Computed values

formula, theory, remark, result
melt-quenched amorphous Te0.37Ge0.34Se0.29, r2SCAN+rVV10, a learned potential made the glass, isochoric specific heat capacity from harmonic phonons at 500 K 0.259 J g⁻¹ K⁻¹; isochoric specific heat capacity from harmonic phonons at 600 K 0.260 J g⁻¹ K⁻¹
melt-quenched amorphous silicon yttrium oxynitride (Si0.61Y0.39O1.313N0.328), r2SCAN+rVV10, a learned potential made the glass, isochoric specific heat capacity from harmonic phonons at 100 K 0.211 J g⁻¹ K⁻¹; isochoric specific heat capacity from harmonic phonons at 150 K 0.327 J g⁻¹ K⁻¹; isochoric specific heat capacity from harmonic phonons at 200 K 0.421 J g⁻¹ K⁻¹; isochoric specific heat capacity from harmonic phonons at 250 K 0.497 J g⁻¹ K⁻¹; isochoric specific heat capacity from harmonic phonons at 300 K 0.558 J g⁻¹ K⁻¹; isochoric specific heat capacity from harmonic phonons at 400 K 0.646 J g⁻¹ K⁻¹
a-Mo0.77Si0.23, r²SCAN, a learned potential made the glass, isochoric specific heat capacity from harmonic phonons at 100 K 0.168 J g⁻¹ K⁻¹; isochoric specific heat capacity from harmonic phonons at 150 K 0.224 J g⁻¹ K⁻¹; isochoric specific heat capacity from harmonic phonons at 200 K 0.254 J g⁻¹ K⁻¹; isochoric specific heat capacity from harmonic phonons at 250 K 0.272 J g⁻¹ K⁻¹; isochoric specific heat capacity from harmonic phonons at 300 K 0.282 J g⁻¹ K⁻¹; isochoric specific heat capacity from harmonic phonons at 400 K 0.294 J g⁻¹ K⁻¹
melt-quenched amorphous Ta0.59Hf0.18Zr0.18Si0.05Ox, r2SCAN+rVV10, a learned potential made the glass, isochoric specific heat capacity from harmonic phonons at 100 K 0.133 J g⁻¹ K⁻¹; isochoric specific heat capacity from harmonic phonons at 150 K 0.197 J g⁻¹ K⁻¹; isochoric specific heat capacity from harmonic phonons at 200 K 0.247 J g⁻¹ K⁻¹; isochoric specific heat capacity from harmonic phonons at 250 K 0.284 J g⁻¹ K⁻¹; isochoric specific heat capacity from harmonic phonons at 300 K 0.313 J g⁻¹ K⁻¹; isochoric specific heat capacity from harmonic phonons at 400 K 0.351 J g⁻¹ K⁻¹
melt-quenched amorphous B0.52Si0.35Ca0.13Ox, r2SCAN+rVV10, a learned potential made the glass; the cells have voids, isochoric specific heat capacity from harmonic phonons at 100 K 0.306 J g⁻¹ K⁻¹; isochoric specific heat capacity from harmonic phonons at 150 K 0.457 J g⁻¹ K⁻¹; isochoric specific heat capacity from harmonic phonons at 200 K 0.587 J g⁻¹ K⁻¹; isochoric specific heat capacity from harmonic phonons at 250 K 0.699 J g⁻¹ K⁻¹; isochoric specific heat capacity from harmonic phonons at 300 K 0.795 J g⁻¹ K⁻¹; isochoric specific heat capacity from harmonic phonons at 400 K 0.947 J g⁻¹ K⁻¹
melt-quenched amorphous Se0.68Ge0.16Sb0.16, r2SCAN+rVV10, a learned potential made the glass, isochoric specific heat capacity from harmonic phonons at 500 K 0.289 J g⁻¹ K⁻¹; isochoric specific heat capacity from harmonic phonons at 600 K 0.290 J g⁻¹ K⁻¹
amorphous Fe67B16Si12Ta5, r²SCAN, a learned potential made the glass, isochoric specific heat capacity from harmonic phonons at 100 K 0.212 J g⁻¹ K⁻¹; isochoric specific heat capacity from harmonic phonons at 150 K 0.302 J g⁻¹ K⁻¹; isochoric specific heat capacity from harmonic phonons at 200 K 0.357 J g⁻¹ K⁻¹; isochoric specific heat capacity from harmonic phonons at 250 K 0.391 J g⁻¹ K⁻¹; isochoric specific heat capacity from harmonic phonons at 300 K 0.414 J g⁻¹ K⁻¹; isochoric specific heat capacity from harmonic phonons at 400 K 0.440 J g⁻¹ K⁻¹
melt-quenched amorphous In0.66Sn0.23Zr0.11Ox, r2SCAN+rVV10, a learned potential made the glass, isochoric specific heat capacity from harmonic phonons at 500 K 0.431 J g⁻¹ K⁻¹; isochoric specific heat capacity from harmonic phonons at 600 K 0.444 J g⁻¹ K⁻¹
melt-quenched amorphous HfZrSiOx (Hf:Zr:Si = 52:31:17), r2SCAN+rVV10, a learned potential made the glass, isochoric specific heat capacity from harmonic phonons at 500 K 0.415 J g⁻¹ K⁻¹; isochoric specific heat capacity from harmonic phonons at 600 K 0.431 J g⁻¹ K⁻¹
melt-quenched amorphous In0.6Ge0.26Sn0.14Ox, r2SCAN+rVV10, a learned potential made the glass, isochoric specific heat capacity from harmonic phonons at 100 K 0.171 J g⁻¹ K⁻¹; isochoric specific heat capacity from harmonic phonons at 150 K 0.249 J g⁻¹ K⁻¹; isochoric specific heat capacity from harmonic phonons at 200 K 0.310 J g⁻¹ K⁻¹; isochoric specific heat capacity from harmonic phonons at 250 K 0.355 J g⁻¹ K⁻¹; isochoric specific heat capacity from harmonic phonons at 300 K 0.389 J g⁻¹ K⁻¹; isochoric specific heat capacity from harmonic phonons at 400 K 0.432 J g⁻¹ K⁻¹
melt-quenched amorphous arsenic-tellurium (50 at.% As and 50 at.% Te), r2SCAN+rVV10, a learned potential made the glass, isochoric specific heat capacity from harmonic phonons at 500 K 0.243 J g⁻¹ K⁻¹; isochoric specific heat capacity from harmonic phonons at 600 K 0.244 J g⁻¹ K⁻¹
a-Fe0.67B0.21Co0.12, r²SCAN, a learned potential made the glass, isochoric specific heat capacity from harmonic phonons at 500 K 0.501 J g⁻¹ K⁻¹; isochoric specific heat capacity from harmonic phonons at 600 K 0.510 J g⁻¹ K⁻¹
melt-quenched amorphous Hf0.36Al0.33Si0.31Ox, r2SCAN+rVV10, a learned potential made the glass, isochoric specific heat capacity from harmonic phonons at 100 K 0.158 J g⁻¹ K⁻¹; isochoric specific heat capacity from harmonic phonons at 150 K 0.246 J g⁻¹ K⁻¹; isochoric specific heat capacity from harmonic phonons at 200 K 0.319 J g⁻¹ K⁻¹; isochoric specific heat capacity from harmonic phonons at 250 K 0.378 J g⁻¹ K⁻¹; isochoric specific heat capacity from harmonic phonons at 300 K 0.425 J g⁻¹ K⁻¹; isochoric specific heat capacity from harmonic phonons at 400 K 0.490 J g⁻¹ K⁻¹
melt-quenched amorphous Te0.53Sb0.39Ge0.08, r2SCAN+rVV10, a learned potential made the glass, isochoric specific heat capacity from harmonic phonons at 500 K 0.205 J g⁻¹ K⁻¹; isochoric specific heat capacity from harmonic phonons at 600 K 0.205 J g⁻¹ K⁻¹
melt-quenched amorphous Zn0.19Te0.81Ox, r2SCAN+rVV10, a learned potential made the glass, isochoric specific heat capacity from harmonic phonons at 100 K 0.193 J g⁻¹ K⁻¹; isochoric specific heat capacity from harmonic phonons at 150 K 0.264 J g⁻¹ K⁻¹; isochoric specific heat capacity from harmonic phonons at 200 K 0.316 J g⁻¹ K⁻¹; isochoric specific heat capacity from harmonic phonons at 250 K 0.354 J g⁻¹ K⁻¹; isochoric specific heat capacity from harmonic phonons at 300 K 0.382 J g⁻¹ K⁻¹; isochoric specific heat capacity from harmonic phonons at 400 K 0.418 J g⁻¹ K⁻¹
amorphous Fe56B35P9, r²SCAN, a learned potential made the glass, isochoric specific heat capacity from harmonic phonons at 500 K 0.599 J g⁻¹ K⁻¹; isochoric specific heat capacity from harmonic phonons at 600 K 0.616 J g⁻¹ K⁻¹